- clean Pt(111) surface, C atom (in CO; bonded to O, and to 2 Pt of the surface) of the adsorbed product of the step CoCp(CO)2 → Co(C5H5)(CO)* + CO*, adsorption density 0.94 nm⁻²: r2SCAN+rVV10 (remark: not fully relaxed in its magnetic state; the product may have lower forms) C–O bond length 1.17 Å, shortest C–Pt_surf bond distance 1.97 Å, longest adsorbate–surface C–Pt bond 2.02 Å, vertical position with respect to the top non-H surface atom prior to adsorption 1.6 Å